Q: What does r2SCAN with HSE06 band edges give for Cd vacancy in CdGeN2 (space group Pna21) (in equilibrium with the phases into which the crystal would decompose)?
A: The formation energy with Fermi level in mid gap is 4.35 eV.